First-principles data

Task: estimate the GGA-PBEsol result for ordered W2.5Mo0.5Ni (P-4m2).
Answer: ΔEf 0.10 eV atom⁻¹